Calculated properties

Calculations on the WCs2O4 (001) surface in C2/m, monoclinic with DFT-r2SCAN yield an ionization potential of 6.30 eV.
Calculations on the (0001) surface of KPt2O3 in R-3m with r2SCAN+rVV10 yield an ionization potential of 1.28 eV.
Calculations on the HfMgSb2O8 (100) surface in Immm, orthorhombic with DFT-r2SCAN yield an ionization potential of 7.71 eV.
Calculations on the (10-10) surface of AlSi2C2N in P63mc with DFT-r2SCAN yield an ionization potential of 4.91 eV.
With DFT-r2SCAN, we obtain for the BiNaTe2 (100) surface in Fd-3m, cubic an ionization potential of 5.08 eV.
With r2SCAN+U, we obtain for the NiLiAsO4 (001) surface in Imma, orthorhombic an ionization potential of 7.48 eV.
Calculations on the WB2S4 (0001) surface in R-3m, rhombohedral with r2SCAN+rVV10 yield an ionization potential of 5.40 eV.
With r2SCAN+rVV10, we obtain for the (011) surface of BaIn2Te4 in Cccm an ionization potential of 5.75 eV.
Calculations on the VAg3Se4 (100) surface in P-43m, cubic with DFT-r2SCAN yield an ionization potential of 4.39 eV.
Calculations on the CoNi2KO6 (001) surface in Cmcm, orthorhombic (no spin) with r2SCAN+U yield an ionization potential of 3.45 eV.
Calculations on the Sn3Ti4ZrO16 (010) surface in Pc, monoclinic with DFT-r2SCAN yield an ionization potential of 8.18 eV.
With r2SCAN+rVV10, we obtain for the GaSbB2O6 (10-14) surface in R-3, rhombohedral an ionization potential of 6.55 eV.
Calculations on the NF3 (10-10) surface in P6_3mc, hexagonal with r2SCAN+rVV10 yield an ionization potential of 9.00 eV.
With DFT-r2SCAN, we obtain for the Ta2MgS4 (100) surface in Pnnm, orthorhombic an ionization potential of 2.73 eV.
Calculations on the Cr7Rb6Te10 (010) surface in Amm2, orthorhombic with DFT-r2SCAN yield an ionization potential of 3.12 eV.
With r2SCAN+rVV10, we obtain for the chalcopyrite ZnGeSb2 (110) surface in I-42d, tetragonal an ionization potential of 4.74 eV.
Calculations on the BeSiO3 (110) surface in Ibam, orthorhombic with DFT-r2SCAN yield an ionization potential of 7.88 eV.
Calculations on the PbCa6N2Se (110) surface in Fm-3m, cubic with DFT-r2SCAN yield an ionization potential of 2.13 eV.
With r2SCAN+rVV10, we obtain for the (210) surface of InAl4Sb5 in I-4 an ionization potential of 5.04 eV.
Calculations on the AlGeF5 (100) surface in P2_12_12_1, orthorhombic with DFT-r2SCAN yield an ionization potential of 7.49 eV.
With DFT-r2SCAN, we obtain for the TlAsO3 (100) surface in P2_1/c, monoclinic an ionization potential of 6.97 eV.
Calculations on the InGeS (0001) surface in R-3m, rhombohedral with r2SCAN+rVV10 yield an ionization potential of 5.71 eV.
Calculations on the AlGaZnO4 (001) surface in Imma, orthorhombic with DFT-r2SCAN yield an ionization potential of 6.58 eV.
Calculations on the (111) surface of Sc3InO6 in Ibca with DFT-r2SCAN yield an ionization potential of 6.36 eV.
Calculations on the (0001) surface of CoRhSe3 in R-3 (no spin) with r2SCAN+rVV10 yield an ionization potential of 5.48 eV.
With DFT-r2SCAN, we obtain for the (111) surface of YBi3O6 in Ia-3 an ionization potential of 5.06 eV.
Calculations on the Ga2GeTe (010) surface in Pmn2_1, orthorhombic with r2SCAN+rVV10 yield an ionization potential of 4.07 eV.
Calculations on the GeTe (010) surface in Cmc2_1, orthorhombic with r2SCAN+D4 yield an ionization potential of 4.46 eV.
With r2SCAN+rVV10, we obtain for the (111) surface of ZnIr2Se4 in Fd-3m an ionization potential of 4.86 eV.
Calculations on the AlHgCsSe3 (011) surface in P2_1/c, monoclinic with DFT-r2SCAN yield an ionization potential of 4.88 eV.
With DFT-r2SCAN, we obtain for the Ga20Zn5O2N22 (010) surface in Imm2, orthorhombic an ionization potential of 4.65 eV.
Calculations on the SnZrO3 (0001) surface in R-3, rhombohedral with r2SCAN+rVV10 yield an ionization potential of 5.28 eV.